URuPtGaSi (space group #129) by r2SCAN => formation energy -0.87 eV/atom